Simulation summary

According to r2SCAN+rVV10, an unsupported (011) nanosheet comprising 16 cationic layers of m-HfO$_{2}$ (P21/c) (clean slab) (remark: not checked against measurements) has a mean effective coordination number CN_eff for cation plane 1 from the top surface and its counterpart from the bottom surface of 5.3, a mean effective coordination number CN_eff for cation plane 2 from the top surface and its counterpart from the bottom surface of 6.4, a mean effective coordination number CN_eff for cation plane 3 from the top surface and its counterpart from the bottom surface of 6.8, a mean effective coordination number CN_eff for cation plane 4 from the top surface and its counterpart from the bottom surface of 6.8, a mean effective coordination number CN_eff for cation plane 5 from the top surface and its counterpart from the bottom surface of 6.8 and a mean effective coordination number CN_eff for cation plane 6 from the top surface and its counterpart from the bottom surface of 6.8. According to r2SCAN+rVV10, a free-standing Hf$_{0.5}$Zr$_{0.5}$O$_{2}$ slab (parent phase: polar orthorhombic Pca21, orientation: (011), cation layers: 8) (polarization along the c axis, alternating Hf/Zr layers, coverage of 2 H$_{2}$O per 37 Å² on each surface) (remark: not checked against measurements; it may have no barrier to the lower form; only metastable) has an effective coordination number CN_eff for cation plane 1, starting from the surface with positive polarization charge of 6.3, an effective coordination number CN_eff for cation plane 2, starting from the surface with positive polarization charge of 6.9, an effective coordination number CN_eff for cation plane 3, starting from the surface with positive polarization charge of 6.3, an effective coordination number CN_eff for cation plane 4, starting from the surface with positive polarization charge of 6.5, an effective coordination number CN_eff for cation plane 5, starting from the surface with positive polarization charge of 6.3 and an effective coordination number CN_eff for cation plane 6, starting from the surface with positive polarization charge of 6.7.